Computed values

* Hg1 Rh2 Se4 (Fd-3m), Li on the Hg site (Li<sub>Hg</sub>), under the most favorable growth conditions for the defect: r2SCAN with HSE06 band edges (remark: further charges may be stable) E<sub>form</sub> (E<sub>F</sub> at midgap) 0.26 eV
* Be2 N3 P1 (Cmc2<sub>1</sub>), Be interstitial (Be<sub>i</sub>), under the most favorable growth conditions for the defect: r2SCAN with HSE06 band edges E<sub>form</sub> (E<sub>F</sub> at midgap) 4.11 eV
* C<sub>6</sub>H<sub>6</sub>N<sub>4</sub>O<sub>3</sub>Pb (P-1), F on the O site (F<sub>O</sub>), Wyckoff 2i, x = 0.21, y = 0.11, z = 0.02, at equilibrium with the decomposition phases: r2SCAN+rVV10 with HSE06 band edges E<sub>form</sub> (E<sub>F</sub> at midgap) 1.04 eV
* Cd1 Cu2 S3 Se1 Si1 (Cm), Cu monovacancy (V<sub>Cu</sub>), under the most favorable growth conditions for the defect: r2SCAN with HSE06 band edges E<sub>form</sub> (E<sub>F</sub> at midgap) 0.26 eV
* Ag1 In1 Mg2 S4 (I-42m), antisite Mg on the Ag sublattice (Mg<sub>Ag</sub>), under the most favorable growth conditions for the defect: r2SCAN with HSE06 band edges (remark: further charges may be stable) E<sub>form</sub> (E<sub>F</sub> at midgap) 0.09 eV
* Cd2 Hg1 S1 Se2 (Cmc2<sub>1</sub>), H interstitial defect (H<sub>i</sub>), under the most favorable growth conditions for the defect: r2SCAN+rVV10 with HSE06 band edges E<sub>form</sub> (E<sub>F</sub> at midgap) 1.03 eV
* K2NiF4-type Ca2SiO4 (I4/mmm), interstitial H, in the growth that favours it most: r2SCAN with HSE06 band edges E<sub>form</sub> (E<sub>F</sub> at midgap) 2.30 eV
* In2 O5 P1 (P-1), In monovacancy (V<sub>In</sub>), 2i site at (0.07, 0.29, 0.01), under the growth conditions most favorable for the defect: r2SCAN with HSE06 band edges (remark: further charges may be stable) E<sub>form</sub> (E<sub>F</sub> at midgap) 3.15 eV